Calculated properties

compound	symmetry	system	method	intraband plasma frequency [eV]
tetragonal CaSbTe2	P4/mmm	wavelength: 800, thickness: 10	PBEsol, from the optical spectrum	7.01
NbC	P63/mmc	-	r2SCAN, from the optical spectrum	3.93
Ca2TaNbN4	R-3m	-	r2SCAN+rVV10, from the optical spectrum	5.01
tetragonal Ti2TaMo2S2	I4/mmm	-	r2SCAN, from the optical spectrum	3.77
Na2Ca2Ta3O10	I4/mmm	-	r2SCAN+rVV10, from the optical spectrum	2.57
hexagonal SrZn2	P6/mmm	-	r2SCAN, from the optical spectrum	6.01
orthorhombic MgNiSi	Pnma	-	r2SCAN, from the optical spectrum	4.71
tetragonal HfRh2Pd	P4/mmm	wavelength: 633, thickness: 10	PBEsol, from the optical spectrum	5.40
trigonal In7N5	P3m1	-	r2SCAN+rVV10, from the optical spectrum	3.94
cubic KTl2Bi	Fm-3m	-	r2SCAN, from the optical spectrum	2.17
tetragonal Zr2Si2AsTe	P4mm	-	r2SCAN+rVV10, from the optical spectrum	3.82
YTh2Sb2Te	P3m1	-	r2SCAN, from the optical spectrum	4.29